At the TPSS level, Ba₂TiSnO₆ (No. 225) (remark: doubtful: it includes the strain energy of another functional's geometry) shows a formation enthalpy of -2.76 eV atom⁻¹. At the SevenNet-0 (machine-learned potential) level, InGaBAs3 (P3m1) shows a VRH shear modulus G of 21.88 GPa, a Young's modulus (Voigt–Reuss–Hill average) of 58.67 GPa, a C11 of 88.16 GPa, a C12 of 42.88 GPa, a C13 of 44.25 GPa and a C33 of 120.0 GPa. According to DFT (PBE), KNaGeAs2 (Ima2) (-1% biaxial strain in the (001) plane) has an E_strained − E_unstrained of 0.903 meV/atom and a mean in-plane stress σ∥ (positive = tensile) of -0.464 GPa. At the DFT (PBE) level, barium aluminum tantalate (No. 225) shows a transverse sound velocity vt of the polycrystalline aggregate of 3.687 km s⁻¹ and a Debye temperature derived from elastic moduli of 517.7 K. According to HSE06@PBE, 4H-zinc sulfide (No. 186) ((0001) biaxial strain, ε = -0.8%) has a theoretical band gap of 3.21 eV. Experimentally, unstrained ZnS (4H, P63mc) has a band gap of 3.85 eV. At the DFT (PBE) level, a sheet of VSeTe (-0.5% biaxial strain in its plane) shows a largest atomic spin magnetic moment of 1.052 μB, an E_strained − E_unstrained of 0.571 meV/atom and an average in-plane stress σ2D (+ tensile, − compressive) of -0.473 N/m. According to r2SCAN meta-GGA, IrMoO₅ (No. 38) ((001) biaxial strain, ε = -1.6%) has an a-axis lattice constant of 3.703 Å, a cell length b of 3.859 Å, a length of lattice vector c of 12.47 Å, a calculated density of 6.861 g/cm3, an average nearest-neighbor distance of 1.865 Å and a minimum distance from Ir to its nearest neighbors of 1.851 Å. At the DFT (PBEsol) level, SnWO₅ (No. 31) shows a mean atomic volume of 14.1 Å³/atom. According to DFT (PBEsol), Ni₂SeO (No. 123) has a mean atomic volume of 12.1 Å³/atom. At the HSE06 hybrid DFT level, aluminum nitride (shear strain of +0.75% between the [0001] and [1-100] directions) shows a theoretical smallest valence-to-conduction band gap at the same k-point of 5.701 eV. In the lab, unstrained AlN (wurtzite, P63mc) shows a band gap of 6.2 eV (298 K). At the DFT (PBE) level, Cs2LiInCl6 (Fm-3m) (at 1.5 GPa) shows a theoretical smallest valence-to-conduction band gap at the same k-point of 2.831 eV. According to DFT (PBE), iron digermanide (No. 69) has a mean atomic volume of 14.5 Å³/atom.